First-principles data

NbSe3S8 (C2) was studied in rSCAN (remark: doubtful: it includes the strain energy of another functional's geometry), where its energy relative to the composition-weighted average of SeS2 and NbS2 in their C2 forms equals 239.1 meV/atom.